Computed values

Task: estimate the DFT (r2SCAN) result for NaMnP in P4/nmm.
Answer: in-plane (ab) electron effective mass 1.3 m0 and effective mass of electrons along the crystallographic c axis 1.9 m0

Task: estimate the r²SCAN+rVV10 result for Na4Ra3Sb4 in Immm.
Answer: V_zz(Na) -0.30 ×10²¹ V/m², electric field gradient asymmetry η at the sodium nucleus 0.80, Na quadrupolar coupling constant C_Q (absolute value) 0.745 MHz and maximum sodium nuclear quadrupole resonance (NQR) frequency 0.411 MHz

Task: estimate the DFT (r2SCAN) result for EuNi4B in P6/mmm.
Answer: mean Bader atomic volume of europium 16.6 Å^3, mean Bader atomic volume of nickel 12.7 Å^3 and mean Bader atomic volume of boron 7.7 Å^3

Task: estimate the DFT (r2SCAN) result for Ce3UN6 in R-3.
Answer: minimum U–N interatomic distance 2.18 Å and minimum Ce–N interatomic distance 2.33 Å